According to DFT-LDA, an anatase TiO₂ supercell of 16 formula units with 1 La substituting for Ti and 1 Cl for O (lowest in energy of the arrangements tried, cell shape and volume relaxed) (remark: the same calculation in r2SCAN+rVV10 missed its lab check; the rutile cell can't hold a distortion that may lower it; these methods wrongly put other TiO2 phases below rutile) has an energy difference ΔE relative to the rutile structure of 16.8 meV per formula unit.